First-principles data

Within PET-OMat-S (machine-learned potential), GaCoMo$_4$Se$_5$S$_3$ (Cm) is found to have a bulk modulus of 105 GPa.

Within DFT-PBEsol, TiZrMg$_2$O$_6$ (R3) is found to have a volume of 10.8 Å³ per atom.

Within DFT-HSE06, the (010) surface of Hf6In5Sb (Cmmm) (13.2 Å film) (remark: doubtful: it includes the strain energy of another functional's geometry) is found to have a surface energy of 1.32 J/m².

Al$_\text{Zn}$ in SnZnRh$_4$Sc$_2$ (R-3m) (1 in 4) was studied in DFT-PBEsol, where its substitution energy equals -0.97 eV.

V$_\text{As}^{×}$ (site 4 of 4) in Al$_3$As$_2$Sb (Pm) (48-atom cell) was studied in DFT (LDA) (remark: doubtful), where its net spin moment of the cell equals 0.256 μB and its largest spin moment on one atom equals 0.067 μB.

r-Al$_2$Ti was studied in MN15-L, where its density of states within about 0.4 eV of the Fermi level equals 0.384 states/eV per atom.

Within DFT-HSE06, the (100) CuAg$_2$Mg surface (I-4m2) (7.9 Å film) is found to have a theoretical band gap of 0.00 eV.

the (11-20) SnTaSe$_2$ surface (P6$_3$/mmc) (5.1 Å film) was studied in DFT-r2SCAN, where its surface energy equals 0.87 J/m².

Au$_\text{Ag}$ in GaAgMgCa (F-43m) (1 in 8) was studied in DFT (LDA) (remark: doubtful: it includes the strain energy of another functional's geometry), where its substitution energy equals -0.82 eV.

Within DFT-HSE06, Na$_{15}$Rb$_2$CsAs$_6$ (P31m) is found to have an onset of strong absorption (10 per μm) of 1.855 eV, a reflectance at 589 nm of 27.89 %, a refractive index at 589 nm of 3.067, an extinction coefficient at 589 nm of 0.689, a refractive index at 193 nm of 0.796 and an extinction coefficient at 193 nm of 1.466.

W$_\text{Sc}$ (next to 9 Ag and 1 Au) in Ag$_3$AuSc$_2$ (P4mm) (1 in 8) was studied in PET-OMAD-S (machine-learned potential), where its substitution energy equals 3.69 eV.

Within DFT-HSE06, the (0001) GaZn$_2$Rh surface (P6$_3$/mmc) (4.0 Å film) (remark: doubtful: it includes the strain energy of another functional's geometry) is found to have a surface energy of 1.17 J/m².